{"compound": "a bilayer of α-In2Se3-type Al2Se3 (fourfold side down) on α-In2Se3-type Al2Se3 (fourfold side up) in AcBbA CbBaC stacking", "system": "sites lettered from the bottom, anions in capitals", "method": "rev-vdW-DF2", "remark": "not checked against measurements", "calculated band-gap energy [eV]": 1.55}
{"compound": "MoSe2 (N = 5) in the AbA–CaC–BcB–CaC–AbA stacking order", "system": "anion positions in capital letters, lowest atomic plane first", "method": "rev-vdW-DF2", "remark": "not checked against measurements", "calculated band-gap energy [eV]": 0.91}
{"compound": "monoclinic Al:ZrO2 (space group P21/c) with 12.5% Al on the cation sublattice, 3.12% compensating vacancies on the O sublattice and sequential dopant filling of adjacent cation layers perpendicular to the polar phase's c axis", "system": "Zr28Al4O62 supercell, zero stress", "method": "HSE06 on r2SCAN+rVV10 geometries", "remark": "not checked against measurements; the monoclinic phase is strongly distorted", "calculated band-gap energy (counting any defect levels) [eV]": 5.44}
{"compound": "perovskite BaTiO3 with 4 K for Ba and 4 Ta for Ti in 8 formula units", "system": "one quasi-random cell, stress-free, space group Cc", "method": "DD-PBE0 on r2SCAN+rVV10 geometries", "remark": "not checked against measurements", "calculated band-gap energy [eV]": 3.60}
{"compound": "polar orthorhombic (Pca21) ZrO2 with Mg on 6.25% of the cation sites and Nb on 12.5% of the cation sites", "system": "stress-free, one quasi-random Zr26Nb4Mg2O64 cell, uniform polarization reversal with the polar and spacer layers swapping roles", "method": "HSE06 on r2SCAN+rVV10 geometries", "remark": "the band's highest image may be no saddle; another path to the same state is lower", "calculated band-gap energy (at the transition state) [eV]": 4.92}
{"compound": "polar orthorhombic (Pca21) ZrO2 with Nb on 6.25% of the cation sites and N on 3.12% of the anion sites", "system": "stress-free, one quasi-random Zr30Nb2O62N2 cell, uniform polarization reversal through the tetragonal structure", "method": "HSE06 on r2SCAN+rVV10 geometries", "calculated band-gap energy (at the transition state) [eV]": 4.61}
{"compound": "rock-salt CaO supercell with 2 of its 16 Ca atoms replaced by Zn", "system": "one quasi-random cell, stress-free, space group Fmm2", "method": "r2SCAN+rVV10", "remark": "not checked against measurements", "calculated band-gap energy [eV]": 4.23}
{"compound": "wurtzite ZnO doped with 25% Be on the cation sites", "system": "(0001) layer, +2% biaxial strain, one quasi-random Zn36Be12O48 structure, lowest polarization-inversion path found with no constraint on the path, 48 formula units", "method": "HSE06 on r2SCAN+rVV10 geometries", "calculated band-gap energy (at the transition state) [eV]": 3.41}